Calculated properties

adlayer of NiCp on Al-terminated Ni2Al3(10-11), simulation cell of 1.93 nm² in the surface plane by r2SCAN+rVV10//rev-vdW-DF2 (remark: not checked against measurements) → average formation energy per adsorbate at a coverage of 0.5 nm⁻², relative to bulk Ni and gas-phase CH$_4$ and H$_2$ 4.10 eV, average formation energy per adsorbate at a coverage of 1.0 nm⁻², relative to bulk Ni and gas-phase CH$_4$ and H$_2$ 4.10 eV, average formation energy per adsorbate at a coverage of 1.6 nm⁻², relative to bulk Ni and gas-phase CH$_4$ and H$_2$ 4.12 eV, average formation energy per adsorbate at a coverage of 2.1 nm⁻², relative to bulk Ni and gas-phase CH$_4$ and H$_2$ 4.12 eV, average formation energy per adsorbate at a coverage of 2.6 nm⁻², relative to bulk Ni and gas-phase CH$_4$ and H$_2$ 4.30 eV, average formation energy per adsorbate at a coverage of 3.1 nm⁻², relative to bulk Ni and gas-phase CH$_4$ and H$_2$ 4.50 eV
an adlayer of MeCp on Ir(100), 1.86 nm² cell by rev-vdW-DF2 (remark: not checked against measurements) → mean reaction energy per adsorbate for forming the adlayer from CH$_4$(g) and H$_2$(g), at 0.5 nm⁻² 3.27 eV, mean reaction energy per adsorbate for forming the adlayer from CH$_4$(g) and H$_2$(g), at 1.1 nm⁻² 3.32 eV, mean reaction energy per adsorbate for forming the adlayer from CH$_4$(g) and H$_2$(g), at 1.6 nm⁻² 3.37 eV, mean reaction energy per adsorbate for forming the adlayer from CH$_4$(g) and H$_2$(g), at 2.1 nm⁻² 3.42 eV, mean reaction energy per adsorbate for forming the adlayer from CH$_4$(g) and H$_2$(g), at 2.7 nm⁻² 3.51 eV
adlayer of OH on Al/Cu-terminated θ-CuAl$_2$(101), simulation cell of 1.41 nm² in the surface plane by optB88-vdW//rev-vdW-DF2 (remark: not checked against measurements) → mean reaction energy per adsorbate for forming the adlayer from H$_2$O(g) and H$_2$(g), at 0.7 nm⁻² -1.27 eV
an adlayer of CH3CH(CH2)CH3 on Al/Ru-terminated RuAl(110), 1.01 nm² cell by RPBE//rev-vdW-DF2 (remark: not checked against measurements; a forced packing, past saturation) → mean reaction energy per adsorbate for forming the adlayer from CH$_4$(g) and H$_2$(g), at 5.9 nm⁻² 4.80 eV, mean reaction energy per adsorbate for forming the adlayer from CH$_4$(g) and H$_2$(g), at 6.9 nm⁻² 5.83 eV, mean reaction energy per adsorbate for forming the adlayer from CH$_4$(g) and H$_2$(g), at 7.9 nm⁻² 7.08 eV
surface-bound BH on the (100) facet of rhodium, simulation cell of 1.16 nm² in the surface plane by rev-vdW-DF2 → mean reaction energy per adsorbate for forming the adlayer from BH$_3$(g) and H$_2$(g), at 16.3 nm⁻² -2.00 eV, mean reaction energy per adsorbate for forming the adlayer from BH$_3$(g) and H$_2$(g), at 21.5 nm⁻² -1.72 eV, mean reaction energy per adsorbate for forming the adlayer from BH$_3$(g) and H$_2$(g), at 23.2 nm⁻² -1.60 eV
adlayer of dmap on Ni/Si-terminated NiSi(010) (axes b < a < c), 1.73 nm² cell, dmap: 1-dimethylamino-2-propoxide by r2SCAN+rVV10//rev-vdW-DF2 (remark: not checked against measurements) → adsorbate formation energy, averaged over the adlayer at 0.6/nm², with respect to CH$_4$(g), H$_2$O(g), NH$_3$(g) and H$_2$(g) 2.37 eV, adsorbate formation energy, averaged over the adlayer at 1.2/nm², with respect to CH$_4$(g), H$_2$O(g), NH$_3$(g) and H$_2$(g) 2.41 eV, adsorbate formation energy, averaged over the adlayer at 1.7/nm², with respect to CH$_4$(g), H$_2$O(g), NH$_3$(g) and H$_2$(g) 2.67 eV, adsorbate formation energy, averaged over the adlayer at 2.3/nm², with respect to CH$_4$(g), H$_2$O(g), NH$_3$(g) and H$_2$(g) 2.88 eV, adsorbate formation energy, averaged over the adlayer at 2.9/nm², with respect to CH$_4$(g), H$_2$O(g), NH$_3$(g) and H$_2$(g) 3.15 eV, adsorbate formation energy, averaged over the adlayer at 3.5/nm², with respect to CH$_4$(g), H$_2$O(g), NH$_3$(g) and H$_2$(g) 3.38 eV
adsorbed layer of O atoms on Al-terminated NiAl(100), simulation cell of 1.0 nm² in the surface plane by optB88-vdW//rev-vdW-DF2 (remark: not checked against measurements; the surface itself rearranges; may be far too high, as forms that rebuild the surface were set aside) → average formation energy per adsorbate at a coverage of 8.0 nm⁻², relative to gas-phase O$_2$ -4.80 eV
an adlayer of iPr-amd on Al/Cu-terminated η2-CuAl(001) (axes b < c < a), 1.48 nm² cell, iPr-amd: N,N'-diisopropylacetamidinate by rev-vdW-DF2 (remark: not checked against measurements) → mean formation energy per adsorbate at 0.7 per nm², referenced to CH$_4$(g), NH$_3$(g) and H$_2$(g) 4.52 eV, mean formation energy per adsorbate at 1.4 per nm², referenced to CH$_4$(g), NH$_3$(g) and H$_2$(g) 4.48 eV, mean formation energy per adsorbate at 2.0 per nm², referenced to CH$_4$(g), NH$_3$(g) and H$_2$(g) 5.08 eV
adlayer of TiCp on Si/Ti-terminated Ti5Si3(0001), simulation cell of 1.44 nm² in the surface plane by r2SCAN+rVV10//rev-vdW-DF2 (remark: not checked against measurements; at best metastable in rev-vdW-DF2; run without spin, with rev-vdW-DF2's change with spin added) → average formation energy per adsorbate at a coverage of 4.9 nm⁻², relative to bulk Ti and gas-phase CH$_4$ and H$_2$ 4.87 eV